ZrCrSi in Pnma; r²SCAN; resistivity times mean free path along worst axis: 59.1 ×10⁻¹⁶ Ω m²
Ti2Mo3Si3 in Ibam; r²SCAN; resistivity times mean free path along worst axis: 26.9 ×10⁻¹⁶ Ω m²
V₆Mo₅Cr in Cmmm; r²SCAN; resistivity times mean free path along worst axis: 12.5 ×10⁻¹⁶ Ω m²
Hf2ZnGe in P21/m; r²SCAN; resistivity times mean free path along worst axis: 38.0 ×10⁻¹⁶ Ω m²
MgZr₄Te₈ in C2/m; r2SCAN+rVV10; resistivity times mean free path along worst axis: 215 ×10⁻¹⁶ Ω m²
Hf₄NbRh₃ in Pmmm; r²SCAN; resistivity times mean free path along worst axis: 26.1 ×10⁻¹⁶ Ω m²
SnNb5Se8 in C2/m; r²SCAN; resistivity times mean free path along worst axis: 153 ×10⁻¹⁶ Ω m²
Ca6MgNi2 in Immm; r²SCAN; resistivity times mean free path along worst axis: 28.3 ×10⁻¹⁶ Ω m²
La₄AsP₂Te in P2/m; r2SCAN+rVV10; resistivity times mean free path along worst axis: 33.7 ×10⁻¹⁶ Ω m²
YRh₆P₄ in P6̄; r²SCAN; resistivity times mean free path along worst axis: 57.6 ×10⁻¹⁶ Ω m²
TiTaRh2 in P4/mmm; r²SCAN; resistivity times mean free path along worst axis: 10.2 ×10⁻¹⁶ Ω m²
Zr₆MoZn₅ in Cmmm; r²SCAN; resistivity times mean free path along worst axis: 34.5 ×10⁻¹⁶ Ω m²
ZnGa₆Sn₂ in C2/m; r²SCAN; resistivity times mean free path along worst axis: 14.7 ×10⁻¹⁶ Ω m²
CaMnRuAs₂ in I4̄m2; r²SCAN; resistivity times mean free path along worst axis: 31.4 ×10⁻¹⁶ Ω m²
ReIr₃ in P6₃/mmc; r²SCAN; resistivity times mean free path along worst axis: 7.91 ×10⁻¹⁶ Ω m²
Sc₄Ir₂Pd in R3̄m; r²SCAN; resistivity times mean free path along worst axis: 15.1 ×10⁻¹⁶ Ω m²
ScZrAu in Pnma; r²SCAN; resistivity times mean free path along worst axis: 118 ×10⁻¹⁶ Ω m²
Ca₃RhIn in Fmmm; r²SCAN; resistivity times mean free path along worst axis: 28.3 ×10⁻¹⁶ Ω m²
Mg₂HfIn in P4/mmm; r²SCAN; resistivity times mean free path along worst axis: 17.5 ×10⁻¹⁶ Ω m²
Pd₂Au₂Zn₅ in P1̄; r²SCAN; resistivity times mean free path along worst axis: 12.3 ×10⁻¹⁶ Ω m²
Sr₃In₂ in C2/c; r²SCAN; resistivity times mean free path along worst axis: 39.4 ×10⁻¹⁶ Ω m²
Fe₃Rh₄Zn in Pmmm; r²SCAN; resistivity times mean free path along worst axis: 25.6 ×10⁻¹⁶ Ω m²; spin polarisation of current: 75 %
hcp aluminum in P6₃/mmc; r²SCAN; resistivity times mean free path along worst axis: 5.35 ×10⁻¹⁶ Ω m²
Fe₄CoGa in P4/mmm; r²SCAN; resistivity times mean free path along worst axis: 13.4 ×10⁻¹⁶ Ω m²; spin polarisation of current: 81 %